First-principles data

According to SCAN, cadmium (Cd) in P6/mmm, #191 has a DOS within ~0.2 eV of E_F of 0.381 states/eV per atom.